At the PBEsol level, a neutral sulfur-on-selenium antisite defect (next to 2 Hf and 1 Zr) in a sheet of Hf2ZrS2Se4 (27-atom host supercell) shows an electron affinity χ of 5.16 eV.

According to r2SCAN+D3(BJ)-ATM+SOC, an isolated sheet of Sn2S3Te (C2/m) (2-layer) has an ionization potential of 6.12 eV.